DFT results

Compound & Functional & Remark & Rate per path of exchange with a surface atom (25 °C) [s⁻¹] & Rate per path of exchange with a surface atom (100 °C) [s⁻¹] & Rate per path of exchange with a surface atom (250 °C) [s⁻¹] & Rate per path of exchange with a surface atom (400 °C) [s⁻¹] \\
\hline
single Co adatom on Al(111) with Mg in a quarter of its top layer & transition-state theory on PBEsol with r²SCAN+rVV10's prefactor & not checked against measurements; the adatom is metastable, as it's lower once it enters or rearranges the surface; functionals disagree on its spin; the added element's arrangement is assumed; the prefactor is assumed, and may be tenfold off; only a scale, as the barrier is under 3 kT & 4.3e+12 & 4.3e+12 & 4.4e+12 & 4.4e+12 \\
a single Ag adatom on Cu(110) under 3% of biaxial tension & transition-state theory on r²SCAN+rVV10 & not checked against measurements; the prefactor is assumed, and may be tenfold off & 6700 & 320000 & 2.7e+07 & 3.1e+08 \\